formula	space group	theory	remark	highest zone-center phonon [cm-1]
monoclinic ordered Sn₀.₅Ge₀.₅Se₂	C2/m, no. 12	DFT (LDA)	without LO-TO splitting	260
tetragonal Ca1 K1 Sb1	P4/nmm, no. 129	PET-MAD-S 1.6 (machine-learned potential)	without LO-TO splitting	204